Calculated properties

Compound & Symmetry & System & Method & Remark & Energy of adsorption per nitrogen atom from 1/2 N$_{2}$, negative when bound, neglecting zero-point vibrations [eV] \\
\hline
Rh & Fm-3m & free-standing (110) slab, 1.21 nm thick,, thickness: 9 atomic layers, adsorbate: N (ordered, top side only), coverage: 9.8 atoms/nm² & PBEsol on rescaled r²SCAN geometries & not checked against measurements & -0.29 \\